| Formula | Space group | System | Theory | Remark | Isotropic ²⁷Al HFCC [MHz] | ²⁷Al dipolar hyperfine coupling b (A∥ = a_iso + 2b) [MHz] |
|---|---|---|---|---|---|---|
| theta-Al2O3 | C2/m | Hf on Al's site next to a vacancy of Al, charge -1, spin 1/2, on the Al site with 4 O at a mean 1.77 Å and the Al site with 6 O at a mean 1.93 Å, about Cs symmetry, nucleus: Al with 4 O at 1.75 to 1.80 Å, 3.13 Å from the atom with the most spin, mean of 2 alike | DD-PBE0 on HSE06 geometries | the isotropic part lacks core polarization | -1.12 | 0.59 |